Computed values

r²SCAN predicts that AuIn3Sb2Te2 (P-4m2) has a cell volume per atom of 34.4 A^3/atom.
GGA-PBEsol gives Mn2Fe3 (C2/m) a cell volume per atom of 10.7 A^3/atom.
PET-MAD-S 1.6 (machine-learned potential) predicts that ordered AuSeI₀.₂₅Br₀.₇₅ (No. 1) has a cell volume per atom of 30.2 A^3/atom.
PET-MAD-S 1.6+D3(BJ) (machine-learned potential) gives Zn₂As₃Br (No. 15) a cell volume per atom of 22.2 A^3/atom.
SOGGA gives ordered AlP₀.₇₅As₀.₂₅ (No. 166) a cell volume per atom of 16.3 A^3/atom.
DFT-LDA gives AgRh (No. 164) a cell volume per atom of 14.6 A^3/atom.
HSE predicts that Cs₂TeI₆ (No. 225) has a cell volume per atom of 47.8 A^3/atom.
GGA-PBEsol gives Cd2HgSe2Te (Cm) a cell volume per atom of 30.2 A^3/atom.
GGA-PBEsol predicts that CuPdYMg (No. 216) has a cell volume per atom of 18.2 A^3/atom.
PET-OMAD-S (machine-learned potential) predicts that Zr₂YMgC (No. 123) has a cell volume per atom of 20.3 A^3/atom.
DFT-LDA predicts that PbRhZrLi (No. 216) has a cell volume per atom of 16.6 A^3/atom.
SCAN predicts that NiInSb (No. 216) has a cell volume per atom of 19.7 A^3/atom.
r²SCAN gives SnGa₂Ni₂ (No. 164) a cell volume per atom of 15.2 A^3/atom.
GGA-PBEsol gives BaYAgS2Te (Cmcm) a cell volume per atom of 27.5 A^3/atom.
WC predicts that Sc6SnSiO2 (Fm-3m) has a cell volume per atom of 16.4 A^3/atom.
HISS gives MgCaSrAs₂ (No. 36) a cell volume per atom of 26.7 A^3/atom.
BEEF-vdW gives Co₂CaSi₂ (No. 139) a cell volume per atom of 15.1 A^3/atom.
r²SCAN gives GaOsCl₆ (No. 166) (remark: not the ground state; doubtful: two programs disagree under PBEsol) a cell volume per atom of 33.2 A^3/atom.
MACE-MPA-0 (machine-learned potential) predicts that ScYSeS (No. 6) has a cell volume per atom of 21.3 A^3/atom.
rVV10 predicts that ordered Al₂Se₁.₅S₁.₅ (No. 8) (uniaxial strain ε = -0.5% along [001]) has a cell volume per atom of 21.9 A^3/atom.
GGA-PBEsol predicts that HfLu₂C₂ (No. 71) has a cell volume per atom of 16.3 A^3/atom.
r²SCAN predicts that PdTlRbF₃Br (No. 6) ((001) biaxial strain, ε = -1%) has a cell volume per atom of 22.1 A^3/atom.
rMS-RPBEl gives Al₆Ga₃ZrHf₂ (No. 69) a cell volume per atom of 17.4 A^3/atom.
r²SCAN gives Mo₅V₂Ta (No. 139) a cell volume per atom of 15.2 A^3/atom.